DFT results

MACE-MPA-0 (machine-learned potential) predicts that orthorhombic Ta₅NbMo₆ (Immm) (biaxial ε∥ = -3%, (100) plane) has a total energy per atom referenced to zero strain of 34.61 meV atom⁻¹ and an average in-plane stress (tensile positive) of -11.75 GPa.

PET-OMat-S (machine-learned potential) gives hexagonal Ti₄NiGaN₂ (P6̄m2) (under uniaxial strain of -1.5% in the [11̄00] direction, other dimensions fixed) a total energy per atom referenced to zero strain of 2.670 meV atom⁻¹ and a σ (uniaxial, tension positive) of -4.495 GPa.

SevenNet-l3i5 (machine-learned potential) predicts that monoclinic Cu₂InAlO₄ (P2/m) (biaxial ε∥ = -0.5%, (100) plane) has a total energy per atom referenced to zero strain of 0.412 meV atom⁻¹ and an average in-plane stress (tensile positive) of -1.076 GPa.

LDA predicts that α-tellurium dioxide (uniaxial strain ε = +2% along [001]) has a total energy per atom referenced to zero strain of 2.026 meV atom⁻¹ and a σ (uniaxial, tension positive) of 2.561 GPa.

r2SCAN predicts that monoclinic YScN₂ (C2/m) (uniaxial strain ε = -3% along [010]) has a total energy per atom referenced to zero strain of 13.23 meV atom⁻¹ and a σ (uniaxial, tension positive) of -10.74 GPa.

r2SCAN gives H-type lanthanum disilicate (P1̄) (uniaxial strain ε = -0.75% along [010]) a total energy per atom referenced to zero strain of 0.360 meV atom⁻¹ and a σ (uniaxial, tension positive) of -1.169 GPa.

MACE-MPA-0 (machine-learned potential) predicts that 4H-ZnS (P63mc) (+5.4% shear strain between [0001] and [1-100]) has a total energy per atom referenced to zero strain of 4.843 meV atom⁻¹ and a τ_shear of 1.425 GPa.

LDA predicts that rhombohedral Sn₃GeSe₄ (R3m) (uniaxial strain ε = +1% along [0001]) has a total energy per atom referenced to zero strain of 0.254 meV atom⁻¹ and a σ (uniaxial, tension positive) of 0.323 GPa.

MACE-MPA-0 (machine-learned potential) gives Ge7Si (P-4m2) (-0.8% biaxial strain in the (001) plane) a total energy per atom referenced to zero strain of 1.084 meV atom⁻¹ and an average in-plane stress (tensile positive) of -0.964 GPa.

Stillinger-Weber (force field) gives monoclinic Cd₂Zn₄S₂TeSe₃ (Cm) (uniaxial strain ε = -1% along [001]) a total energy per atom referenced to zero strain of 0.733 meV atom⁻¹ and a σ (uniaxial, tension positive) of -0.974 GPa.

rVV10 gives monoclinic Sn₃HfSSe₇ (Cm) (uniaxial strain ε = +0.5% along [010]) a total energy per atom referenced to zero strain of 0.184 meV atom⁻¹ and a σ (uniaxial, tension positive) of 0.442 GPa.

PET-OMat-S (machine-learned potential) predicts that tetragonal SrMg₂Ag₄ (I4/mmm) (under uniaxial strain of +3% in the [110] direction, other dimensions fixed) has a total energy per atom referenced to zero strain of 5.144 meV atom⁻¹ and a σ (uniaxial, tension positive) of 2.422 GPa.

PBEsol predicts that tetragonal Rb₂TiBrCl₅ (I4mm) (uniaxial strain ε = +2.25% along [110]) has a total energy per atom referenced to zero strain of 0.573 meV atom⁻¹ and a σ (uniaxial, tension positive) of 0.306 GPa.

PET-OMat-S (machine-learned potential) gives orthorhombic Rh₂Ni₃ (Immm) (biaxial ε∥ = -1.5%, (001) plane) a total energy per atom referenced to zero strain of 5.956 meV atom⁻¹ and an average in-plane stress (tensile positive) of -5.264 GPa.

SOGGA gives orthorhombic Ga₅Al₃P₈ (Amm2) (uniaxial strain ε = -3% along [001]) a total energy per atom referenced to zero strain of 5.012 meV atom⁻¹ and a σ (uniaxial, tension positive) of -2.547 GPa.

SevenNet-0 (machine-learned potential) gives orthorhombic Ba₂RhPdSn₄ (Amm2) (biaxial ε∥ = +3%, (100) plane) a total energy per atom referenced to zero strain of 5.290 meV atom⁻¹ and an average in-plane stress (tensile positive) of 1.015 GPa.

GFN1-xTB (tight binding) predicts that anatase titanium dioxide (I4₁/amd) (biaxial ε∥ = -2%, (001) plane) has a total energy per atom referenced to zero strain of 5.577 meV atom⁻¹ and an average in-plane stress (tensile positive) of -4.366 GPa.

PET-OMat-S+D3(BJ) (machine-learned potential) predicts that triclinic C₇H₇ClO₄ (P1̄) (biaxial ε∥ = +4.5%, (010) plane) has a total energy per atom referenced to zero strain of 2.138 meV atom⁻¹ and an average in-plane stress (tensile positive) of 0.583 GPa.

MACE-MPA-0 (machine-learned potential) gives orthorhombic Co₇Ni₅ (Pmm2) (uniaxial strain ε = +3% along [001]) a total energy per atom referenced to zero strain of 6.302 meV atom⁻¹ and a σ (uniaxial, tension positive) of 6.309 GPa.

PET-OMat-S (machine-learned potential) gives Zr2AgNi3In2 (P-4m2) (+3% uniaxial strain along [001]) a total energy per atom referenced to zero strain of 2.422 meV atom⁻¹ and a σ (uniaxial, tension positive) of 1.525 GPa.

rev-vdW-DF2 gives trigonal Sn₄GeS₄Se₆ (P3m1) (uniaxial strain ε = +3.6% along [0001]) a total energy per atom referenced to zero strain of 1.903 meV atom⁻¹ and a σ (uniaxial, tension positive) of 0.750 GPa.

GFN1-xTB (tight binding) gives ε-dititanium nitride (P4₂/mnm) (uniaxial strain ε = -3% along [001]) a total energy per atom referenced to zero strain of 7.716 meV atom⁻¹ and a σ (uniaxial, tension positive) of -7.092 GPa.

MS-PBEl gives ScRuZn5 (P4/mmm) (+2.4% biaxial strain in the (001) plane, other dimensions held) (remark: doubtful: the differences between the cells may be largely numerical noise or rounding) a total energy per atom referenced to zero strain of 12.84 meV atom⁻¹ and an average in-plane stress (tensile positive) of 5.498 GPa.

AM05 predicts that rhombohedral AlAgF₆ (R3̄) (uniaxial strain ε = -3% along [0001]) has a total energy per atom referenced to zero strain of 1.974 meV atom⁻¹ and a σ (uniaxial, tension positive) of -1.699 GPa.